Computed values

1. clean m-HfO₂(-111), N atom (in C2H6N; bonded to 2 C, and to Hf of the surface) of the adsorbed product of the step HfCp(NMe2)3 → Hf(C5H5)(NMe2)2* + NMe2*, surface coverage 0.76 nm⁻²: PBEsol ΔSCF on r2SCAN+rVV10 geometries (remark: its lab check passed, but had no case like this; the product may have lower forms) N 1s core-electron binding energy (CEBE) from the adsorbate-free substrate's vacuum level on a scale anchored to one measured line 402.34 eV
2. monoclinic HfO₂(010) slab contacted on both sides by TiN(001), with a surplus of 3.7 O atoms nm⁻², N atom (bonded to 5 Ti at 2.02 to 2.13 Å; 2.7 Å from the defect's centre; 2.3 Å into the electrode from the electrode's outer plane) at Si on Ti's site (0.4 Å outside the electrode's outer plane) in a stack: PBEsol ΔSCF on r2SCAN geometries (remark: atoms' shifts narrowly missed their lab check; one small model of the interface) XPS binding energy of N 1s with respect to the Fermi level, calibrated to a single experimental line 396.87 eV, E_B(N 1s) − mean E_B(N 1s, defect-free electrode interior) -0.50 eV, initial-state component of the N 1s binding-energy shift, referenced to the average peak position inside the electrode in the defect-free structure -0.48 eV, final-state contribution to the N 1s core-level shift relative to the mean line inside the electrode without the defect -0.02 eV